Computed values

CuAl2Se4 (101) (I-42m), 4.8 Å film | DFT (LDA) (remark: doubtful: it includes the strain energy of another functional's geometry) | E_surf 0.6 J m-2
Ta2Te3, substitutional S on the Te site (S_Te) (site 2 of 3) in a sheet, 1 in 18 | DFT-r2SCAN | substitutional energy -1.1 eV